* a-SiO2 (4.1 OH/nm²), MoCl5 adsorbed on a full inhibitor layer of pinacolborane (bound by HBpin + H* → BC6H12O2* + H2; 2.8 per nm²), less one molecule per cell,, 1.45 nm² supercell: HSE06-D3(BJ)//r2SCAN+rVV10 (remark: not checked against measurements; one patch of a glass that a learned potential made; the slab has a lower form) molecular adsorption energy (negative if bound) -0.89 eV
* gas-phase dissociative ionization e⁻ + InMe2(CH2SiMe3) → InMe2⁺ + CH2SiMe3 + 2 e⁻: PBE0-D3(BJ)//ωB97X-D3(BJ) (remark: not checked against measurements) thermochemical threshold energy at 0 K 8.47 eV
* the aqueous cleavage of the Si-N bond of Si(NH2)F2-N(SiH3)2 (a cluster model of silicon nitride) by F⁻, 3 further explicit waters, etchant at 1 mol/L, associative path: ωB97M-V/C-PCM//B3LYP-D4 (remark: this method missed its lab check; in ωB97M-V/SMD it lies below a neighboring minimum, so is no barrier from that side) Gibbs energy of the third transition state relative to the separated reactants (H transfer, 25 °C) 15.4 kJ/mol
* adsorbed Ta atom on Si/Ta-terminated Ta2Si(110) (CuAl2 type), ideal surface with the energetically preferred termination: PBEsol + transition-state theory with r2SCAN vibrations (remark: the same calculation in r2SCAN missed its lab check on pure metals' adatoms; its lowest form is Ta on Si's site plus Si adatom; this ideal face wouldn't be stable in equilibrium) log10 of the defect's own diffusion coefficient in cm²/s at 300 °C (across [001]) -20.8, log10 of the surface mass-transport diffusivity δD in cm³/s at 100 °C (across [001], stoichiometric crystal) -56.9, log10 of the surface mass-transport diffusivity δD in cm³/s at 300 °C (across [001], stoichiometric crystal) -40.2, log10 of the surface mass-transport diffusivity δD in cm³/s at 400 °C (across [001], stoichiometric crystal) -35.6
* CrI⁺ + I + 2e⁻ channel in electron ionization of gaseous CrI2: CCSD(T)//ωB97X-D3(BJ) (remark: not checked against measurements; includes a large, rough spin-orbit shift) thermochemical threshold energy at 0 K 10.41 eV
* hydroxylated m-ZrO2(-111) with 4.5 bridging OH/nm², reaction Mo(CO)6 → MoC6O6* (in which its C bonds to the surface's O), 1.33 nm² supercell: r2SCAN+rVV10 C-O distance at the transition state (a bond that the reaction forms) 1.91 Å, lower bound on the transition state's imaginary frequency 278 cm-1
* amorphous In-Ga-Zn oxide (In:Ga:Zn = 1:3:2), Ga atom (bonded to 4 O; 2.69 Å from the defect) at interstitial H (charge -1; as H on metal; nearest metals Zn at 1.8 Å, In at 1.9 Å, Ga at 2.7 Å, In at 3.2 Å and Ga at 3.2 Å): DFT-r2SCAN (remark: not checked against measurements; a learned potential made the glass; usually not the lowest form at this charge; without the cell's charged background, about 0.2 eV higher per unit of positive charge; with the core hole its sign may differ) initial-state Ga 1s binding-energy shift (relative to its element's mean in the defect-free film) 0.17 eV, initial-state Ga 1s binding-energy shift (relative to the same atom without the defect) 0.09 eV
* Ru(0001) (clean surface), (cyclopentadienyl)tris(dimethylamido)hafnium adsorbed on a full inhibitor layer of butanal (bound by butanal → C4H7O* + ½ H2; 3.8 per nm²), less one molecule per cell,, 1.57 nm² periodic slab, gas held at 10 Pa: transition-state theory on r2SCAN+rVV10 (remark: not checked against measurements; the inhibitors move aside, over an unknown barrier; with estimated vibrations) log10 of the equilibrium fractional coverage by the intact molecule, ignoring reactions (250 °C) -6.9